With r2SCAN meta-GGA, we obtain for NbTaCr2N2 (P4mm) (on the lattice of NbWCr2N2) (remark: doubtful: the average over energy may be far from the value at the Fermi level itself, and can even change the other way) a N(E) within ~0.2 eV of E$_F$ of 0.349 states/eV per atom.
With DFT (PBE), we obtain for AuGeMg$_2$ (F-43m, no. 216) a N(E) within ~0.2 eV of E$_F$ of 0.509 states/eV per atom and an average v$_F$ of 8.220 10⁵ m/s.
With DFT (PBE), we obtain for GaSbSeTe$_2$ (Imm2, no. 44) a N(E) within ~0.2 eV of E$_F$ of 0.457 states/eV per atom.
Calculations on technetium mononitride (F-43m, no. 216) with DFT (PBE) yield a N(E) within ~0.2 eV of E$_F$ of 0.619 states/eV per atom, an average v$_F$ of 2.396 10⁵ m/s and a total energy with respect to the NiAs structure type of -22.25 meV per atom.
Calculations on TiGe (R-3m) with r2SCAN meta-GGA yield a N(E) within ~0.2 eV of E$_F$ of 0.837 states/eV per atom.
With vdW-DF-cx, we obtain for Co$_2$IP (P-6m2, no. 187) a N(E) within ~0.2 eV of E$_F$ of 0.817 states/eV per atom and an average v$_F$ of 2.906 10⁵ m/s.
Calculations on In2Ga2SbBi3 (Pm) (-3.6% biaxial strain in the (001) plane) with SCAN (remark: doubtful) yield a N(E) within ~0.2 eV of E$_F$ of 0.340 states/eV per atom.
With DFT-LDA, we obtain for H$_2$LiZn (P4/mmm, no. 123) (in the AgZnH$_2$ lattice) a N(E) within ~0.2 eV of E$_F$ of 0.201 states/eV per atom and an average v$_F$ of 9.198 10⁵ m/s.
Calculations on ordered Ta$_{0.5}$Nb$_{0.5}$Mo$_{0.5}$W$_{0.5}$N$_2$ (Pmm2, no. 25) (sheared by +4.5% between the [100] and [010] axes) with r2SCAN meta-GGA yield a N(E) within ~0.2 eV of E$_F$ of 0.380 states/eV per atom, an energy relative to the unstrained structure of 11.52 meV per atom and a shear stress σ$_s$ of 7.804 GPa.
With DFT (PBE), we obtain for AuCu3In2 (P-6m2) a N(E) within ~0.2 eV of E$_F$ of 0.209 states/eV per atom.
Calculations on ordered Zr$_{0.5}$Hf$_{0.5}$N (R-3m, no. 166) with r2SCAN meta-GGA yield a N(E) within ~0.2 eV of E$_F$ of 0.305 states/eV per atom and an average v$_F$ of 8.791 10⁵ m/s.
Calculations on HfTiTaN3 (P3m1) with LAK yield a N(E) within ~0.2 eV of E$_F$ of 0.352 states/eV per atom.